Within DFT-r2SCAN, orthorhombic Mg2Pd5Sn (Pbam, No. 55) is found to have a Pd 4d orbital occupancy per atom of 9.5, a DOS-weighted average of E − E_F over occupied Pd 4d states of -3.16 eV, a Sn 5s orbital occupancy per atom of 1.4, a DOS-weighted average of E − E_F over occupied Sn 5s states of -8.49 eV, a Sn 5p orbital occupancy per atom of 3.0 and a DOS-weighted average of E − E_F over occupied Sn 5p states of -3.95 eV.
hexagonal AlNa3Sb4Sr3 (P63mc, No. 186) was studied in r2SCAN+rVV10, where its Al 3p orbital occupancy per atom equals 2.2, its Sb 5s orbital occupancy per atom equals 1.7, its band center ε_5s − E_VBM of occupied Sb states equals -8.62 eV, its Sb 5p orbital occupancy per atom equals 4.6 and its band center ε_5p − E_VBM of occupied Sb states equals -1.54 eV.
Within r2SCAN+U, trigonal AcAsO6V (P312, No. 149) is found to have an As 4s orbital occupancy per atom of 0.7, a band center ε_4s − E_VBM of occupied As states of -9.97 eV, an As 4p orbital occupancy per atom of 1.1, a band center ε_4p − E_VBM of occupied As states of -6.51 eV, an O 2p orbital occupancy per atom of 4.8 and a band center ε_2p − E_VBM of occupied O states of -3.66 eV.
Within DFT-r2SCAN, tetragonal Au5InLa (P4/nmm, No. 129) is found to have a La 5d orbital occupancy per atom of 2.2, a DOS-weighted average of E − E_F over occupied La 5d states of -3.04 eV, a La 4f orbital occupancy per atom of 0.2, a DOS-weighted average of E − E_F over occupied La 4f states of -2.57 eV, an Au 5d orbital occupancy per atom of 9.7 and a DOS-weighted average of E − E_F over occupied Au 5d states of -4.66 eV.